Simulation summary

SiAs9 (C2/m) was studied in HSE06 hybrid DFT, where its computed band gap equals 2.03 eV.
MnCaSeO₄ (#123) was studied in r2SCAN+U, where its density equals 3.33 g/cm³ and its energy above competing phases equals 391 meV/atom.
Within HSE06 hybrid DFT, BeSiN₂ (#155) is found to have a net moment of 0.00 μB/atom.
Within HSE06 hybrid DFT, PrB2O4Cl (P-1) (remark: 4f levels left out) is found to have a computed least direct gap of 6.64 eV.
Within r2SCAN meta-GGA, Ba2MnAlN3 (P-1) is found to have a density of 5.29 g/cm³, an energy above competing phases of 102 meV/atom and a cohesive energy of 4.52 eV/atom.
In₂FeSiSe₆ (#18) was studied in r2SCAN+rVV10, where its net moment equals 0.00 μB/atom.
CaMgO2 (C2/c) was studied in r2SCAN+U, where its volume equals 11.7 Å³/atom.
Within r2SCAN+rVV10, Zn₂Sb₂S₅ (#6) is found to have an energy of formation of -0.58 eV/atom.
Within r2SCAN+rVV10, VIrBi₂Te₆ (#7) is found to have a density of 8.20 g/cm³, an energy above competing phases of 75 meV/atom and a cohesive energy of 3.56 eV/atom.
Within r2SCAN, for one domain at 0 K, LiSiBO4 (Pc) is found to have a size of the longitudinal piezoelectric coefficient d along c of 2.2 pC/N.
InTiSrSi₂ (#129) was studied in r2SCAN meta-GGA (remark: the magnetic order is undecided), where its largest atomic moment equals 0.61 μB, its magnetisation equals 0.00 T, its size of the spin polarisation at Fermi level equals 0.00 % and its lead of parallel spins over the best other order equals -3 meV per magnetic atom.
Within r2SCAN meta-GGA, HfFeMnN₃ (#139) is found to have an energy of formation of -0.70 eV/atom.
NiBi₆Ca₅O₁₂Cl₆ (#6) was studied in r2SCAN+rVV10, where its volume equals 18.1 Å³/atom.
Within r2SCAN meta-GGA, the (100) surface of Ni2Si (Pnma) (no spin) is found to have a work function of 4.83 eV. Experiment gives Ni2Si (Pnma) a work function of 4.9 eV.
MoKO₂ (#166) (double counting: following, kelvin: 600) was studied in r2SCAN+DMFT at 600 K, paramagnetic, where its paramagnet's largest lasting local moment along one axis by DMFT equals 2.74 μB and its largest instantaneous local moment along one axis by DMFT equals 2.91 μB.
Within r2SCAN+U, a double perovskite OsFeCa₂O₆(010) slab is found to have a surface energy of 1.41 J/m2.